orthorhombic Ti₃VO₈ in #65, biaxial ε_∥ = +1.2%, (001) plane
functional: MACE-MPA-0 (machine-learned potential)
volume per atom: 11 Å3/atom